Calculated properties

crystal; symmetry; functional; net magnetization [μ_B/atom]
ludwigite-type Ni2AlO2(BO3); -; r²SCAN+U; 0.0
uranium rhodium silicide (U2Rh3Si5); Ibam, No. 72; DFT (r2SCAN); 0.0
potassium cerium uranium sulfide (K3CeU3S8); R-3m, No. 166; r²SCAN+rVV10; 0.6
intermetallic Ti3PdIn2; P4/mmm, No. 123; DFT (r2SCAN); 0.0
barium cobalt fluoride (Ba6Co7F26); Cm, No. 8; r²SCAN+U; 0.1
actinium neptunium hafnium oxide (AcNpHfO6); P-31c, No. 163; r²SCAN+U; 0.2
sodium manganese sulfide (Na5MnS4); Pmmn, No. 59; DFT (r2SCAN); 0.4
sodium iron titanium telluride (NaFeTiTe3); P-1, No. 2; DFT (r2SCAN); 0.0